DFT results

r²SCAN+rVV10 run on GaN (10−10)/CuAu (101) interface finished: equilibrium interfacial distance d_0 = 2.24 Å
r²SCAN+rVV10 run on 4H-type SiC (11−20)/Au (001) interface finished: equilibrium interfacial distance d_0 = 1.93 Å
r²SCAN+rVV10 run on 1L antimonene contacted by IrTe2 finished: monolayer–substrate separation = 3.05 Å, work function Φ of the contact = 5.148 eV, change in E_vac after adding the 2D layer = -0.777 eV
r²SCAN+rVV10 run on LiGaO2 (010)/Co (0001) interface finished: equilibrium interfacial distance d_0 = 1.44 Å
r²SCAN+rVV10 run on PbWO4 (101)/Tl (0001) interface finished: equilibrium interfacial distance d_0 = 2.67 Å
r²SCAN+rVV10 run on SrO-terminated SrTiO3 (001)/RuAl (110) interface finished: equilibrium interfacial distance d_0 = 2.42 Å
r²SCAN+rVV10 run on O-terminated PdCoO2 (0001)/Sb (0001) interface finished: equilibrium interfacial distance d_0 = 1.98 Å
r²SCAN+rVV10 run on Si2N2O (110)/Fe (110) interface finished: equilibrium interfacial distance d_0 = 1.70 Å